According to PBE, In₄NPAs₂ in No. 160 has a calculated density of 5.380 g cm⁻³, an average nearest-neighbor distance of 2.467 angstrom, a cell parameter a of 4.136 angstrom, a length of lattice vector c of 40.89 angstrom and an avg. 1NN shell distance (In site) of 2.530 angstrom.

At the r2SCAN level, cubic Laves phase Mo₂Zr (-1.6% [110] uniaxial strain) shows a calculated density of 8.618 g cm⁻³, an average nearest-neighbor distance of 2.816 angstrom, a shortest Zr–neighbor distance in the first coordination shell of 3.117 angstrom, a distance from zirconium to the furthest atom in its first coordination sphere of 3.305 angstrom and a mean strain normal to the load axis of 0.573 %. In the lab, unstrained Mo2Zr (C15 Laves, Fd-3m) shows a density of 8605 kg/m³ (polycrystal, X-ray density).

At the PBE level, ordered Hf₀.₅Zr₀.₅GeO₄ in No. 21 shows a calculated density of 5.906 g cm⁻³, an average nearest-neighbor distance of 1.951 angstrom, a cell parameter a of 5.452 angstrom, a lattice parameter b of 10.27 angstrom, a length of lattice vector c of 5.453 angstrom and a mean bond length between the Ge site and its 6 nearest neighbours of 1.949 angstrom.

According to PBEsol, VN in P-62m has a calculated density of 5.957 g cm⁻³, an average nearest-neighbor distance of 1.916 angstrom, a cell parameter a of 4.861 angstrom, a length of lattice vector c of 2.654 angstrom and an avg. 1NN shell distance (V site) of 1.983 angstrom. Experiment gives VN (cubic, Fm-3m) a density of 6.11 g/cm³.

According to PBEsol, SnMoS₂Te₂ in No. 44 has a calculated density of 5.405 g cm⁻³, an average nearest-neighbor distance of 2.547 angstrom, a cell parameter a of 7.000 angstrom, a lattice parameter b of 8.298 angstrom, a length of lattice vector c of 11.30 angstrom and a mean bond length between the Mo site and its 3 nearest neighbours of 2.356 angstrom.

According to PBEsol, InMn₂Sb in No. 187 has a calculated density of 7.986 g cm⁻³, an average nearest-neighbor distance of 2.651 angstrom, a cell parameter a of 5.320 angstrom, a length of lattice vector c of 8.817 angstrom and a mean bond length between the Mn site and its 10 nearest neighbours of 2.671 angstrom.

According to PBE, ScSbGa4Al2N8 in I-4m2 has a calculated density of 5.002 g cm⁻³, an average nearest-neighbor distance of 1.975 angstrom, a cell parameter a of 6.624 angstrom, a length of lattice vector c of 9.255 angstrom and a mean bond length between the Sb site and its 4 nearest neighbours of 2.203 angstrom.

According to PBEsol, VNb₄S₈ in No. 194 has a calculated density of 5.011 g cm⁻³, an average nearest-neighbor distance of 2.406 angstrom, a cell parameter a of 6.583 angstrom, a length of lattice vector c of 11.99 angstrom and a mean bond length between the V site and its 6 nearest neighbours of 2.377 angstrom.